Calculated properties

## Mg2In6Sn (space group P-1)
DFT-r2SCAN results
5s orbital population per In atom (occupied states): 1.3
E_F-referenced center of mass of the occupied In 5s partial DOS: -5.10 eV
5p orbital population per In atom (occupied states): 2.1
E_F-referenced center of mass of the occupied In 5p partial DOS: -3.23 eV
5s orbital population per Sn atom (occupied states): 1.6
E_F-referenced center of mass of the occupied Sn 5s partial DOS: -6.89 eV

## orthorhombic Ca3PdGe3 (space group Cmcm, no. 63)
DFT-r2SCAN results
formation energy from the elements: -0.75 eV per atom

## ZrPdCuAl (space group P63mc)
DFT-r2SCAN results
incompressibility: 145 GPa

## AcPuO4(OH)2 (space group P-1)
DFT-r2SCAN results
m_e* at 18° from a: 11 mₑ
electron m* at 19° relative to the a–b plane normal: 14 mₑ
electron effective mass at 14° from the normal to the ac plane: 38 mₑ

## hexagonal SrHfZn4 (space group P6/mmm, no. 191)
DFT-r2SCAN results
ħω_p (intraband, unscreened): 3.89 eV
lowest principal unscreened plasma frequency: 2.10 eV
energy of the lowest plasmon mode: 12.13 eV
absorptance averaged over the solar spectrum in the opaque limit: 45 %
VLT (10 nm film): 24 %
spectral width of the indefinite-permittivity range: 0.05 eV

## tetragonal Sc2Rh5SnB2 (space group P4/mbm, no. 127)
DFT-r2SCAN results
zz component of the Sc electric-field-gradient tensor in its principal axis system: -1.40 ×10²¹ V/m²
asymmetry parameter η of the Sc EFG tensor: 0.13
modulus of the scandium nuclear quadrupole coupling e²Qq/h: 7.47 MHz
highest pure quadrupole resonance frequency of scandium: 1.60 MHz
zz component of the Sn electric-field-gradient tensor in its principal axis system: 10.6 ×10²¹ V/m²
asymmetry parameter η of the Sn EFG tensor: 0.00

## MgZr4Pd (space group P4/mmm)
DFT-r2SCAN results
spectral width of the indefinite-permittivity range: 0.00 eV
avg. Im ε_inter for λ from 800 to 2500 nm: 40

## orthorhombic FrAgZrSe3 (space group Cmcm, no. 63)
r2SCAN+rVV10 results
computed smallest valence-to-conduction band separation at the same k-point: 0.63 eV
computed band gap including spin-orbit coupling: 0.59 eV
computed minimum direct band gap with spin-orbit coupling: 0.59 eV

## tetragonal Ba4SnP4 (space group P4_2/nmc, no. 137)
r2SCAN+rVV10 results
average QTAIM charge of Ba: 1.35 e
average QTAIM charge of Sn: 0.78 e
average QTAIM charge of P: -1.54 e

## trigonal PbCrOsO6 (space group P312, no. 149)
DFT-r2SCAN results
5d orbital population per Os atom (occupied states): 5.0
centroid of the occupied Os 5d PDOS (E_VBM = 0): -5.63 eV
2p orbital population per O atom (occupied states): 4.8
centroid of the occupied O 2p PDOS (E_VBM = 0): -4.06 eV

## tetragonal NbRuPtGa (space group I-4m2, no. 119)
DFT-r2SCAN results
mean Bader atomic volume of niobium: 12.4 Å^3
mean Bader atomic volume of ruthenium: 16.7 Å^3
mean Bader atomic volume of platinum: 19.0 Å^3
mean Bader atomic volume of gallium: 12.3 Å^3

## orthorhombic Ca3Ni3Zn8 (space group Immm, no. 71)
DFT-r2SCAN results
ħω_p: 4.37 eV
root-mean-square Fermi velocity: 5.08 ×10⁵ m/s
ρ·λ: 14.2 ×10⁻¹⁶ Ω m²
plasma frequency along the direction where it is lowest: 3.63 eV
highest plasma frequency ω_p in any direction: 4.91 eV
electrical resistivity times electron mean free path (ρ·λ) for transport along the best axis: 10.7 ×10⁻¹⁶ Ω m²